Simulation summary

bare Ni(111) surface, ordered monolayer of the carboxylic acid C13H26O2 (R-COOH → RCOO* + ½ H2, R = dodecyl), areal density 5.5 nm⁻², 2-molecule supercell by rev-vdW-DF2 (remark: not checked against measurements; uncertain by about 0.2 μB) => change in the ferromagnetic slab's spin moment on coating 0.2 μB per molecule
bare Co(0001) surface, ordered monolayer of the carboxylic acid C19H38O2 (R-COOH → RCOO* + ½ H2, R = octadecyl), areal density 4.76 nm⁻², 1-molecule supercell by rev-vdW-DF2 (remark: not checked against measurements; uncertain by about 0.2 μB) => change in the ferromagnetic slab's spin moment on coating -0.1 μB per molecule